Computed values

## orthorhombic sodium iron oxide (NaFeO3) (Cmcm)
r²SCAN, from the elastic constants results
longitudinal sound speed of a polycrystal: 7.19 km/s
shear sound speed of a polycrystal: 4.20 km/s
Debye temperature from the elastic constants: 632 K

## tetragonal magnesium manganese telluride (MgMn2Te3) (P4/nmm)
r²SCAN+rVV10, from the elastic constants results
longitudinal sound speed of a polycrystal: 3.02 km/s
shear sound speed of a polycrystal: 1.82 km/s
Debye temperature from the elastic constants: 195 K

## orthorhombic NbV3Pd8 intermetallic (Pmmm)
r²SCAN, from the elastic constants results
longitudinal sound speed of a polycrystal: 5.27 km/s
shear sound speed of a polycrystal: 2.72 km/s
Debye temperature from the elastic constants: 365 K